{"formula": "Zr5Ge3", "sg": "Fmmm, #69", "case": "Ga replacing Ge (9-fold site), 1 in 12", "xc": "HSE06", "substitution energy E_sub [eV]": 0.76}
{"formula": "cubic magnesium dioxide", "case": "Re replacing Mg, 1 in 8", "xc": "PBEsol", "remark": "doubtful", "substitution energy E_sub [eV]": 3.20}
{"formula": "ordered Mg0.2Hg0.8Te", "sg": "Cm, #8", "case": "Bi replacing Te (site 5 of 5), 1 in 15", "xc": "HSE06", "remark": "doubtful: it includes the strain energy of another functional's geometry", "substitution energy E_sub [eV]": 1.90}
{"formula": "KCNSe", "sg": "P2_1/c, #14", "case": "Cs replacing K, 1 in 8", "xc": "r2SCAN", "remark": "doubtful: the cell isn't fully relaxed", "substitution energy E_sub [eV]": -0.08}
{"formula": "ordered In1.5Al0.5Se3", "sg": "Cm, #8", "case": "Zr replacing In (4-fold site), 1 in 12", "xc": "r2SCAN+rVV10", "remark": "doubtful: it includes the strain energy of another functional's geometry", "substitution energy E_sub [eV]": -2.08}
{"formula": "Pb8S3Se3Te2", "sg": "Pm", "case": "Sn substituting for Pb (site 1 of 8), 1 in 16", "xc": "PBEsol", "substitution energy E_sub [eV]": 0.23}
{"formula": "Pt2Al", "sg": "Pnma", "case": "Zn substituting for Al, 1 in 8", "xc": "PBEsol", "substitution energy E_sub [eV]": 1.34}
{"formula": "Zr2TaSe6", "sg": "P-1", "case": "Sb substituting for Se (next to 2 Ta and 1 Zr), 1 in 24", "xc": "PET-OMat-S (machine-learned potential)", "remark": "doubtful: it includes the strain energy of another functional's geometry", "substitution energy E_sub [eV]": 1.75}